At the rMS-RPBEl level, BaAu2Al2 (space group C2/m) (at 0.5 GPa) (remark: doubtful: it includes the strain energy of another functional's geometry) shows an enthalpy relative to the P4/nmm phase of 62.93 meV atom⁻¹.
According to DFT (LDA), CaCoGe (space group Pnma) (at 6 GPa) (remark: doubtful: it includes the strain energy of another functional's geometry) has an enthalpy relative to the P4/nmm phase of 24.24 meV atom⁻¹.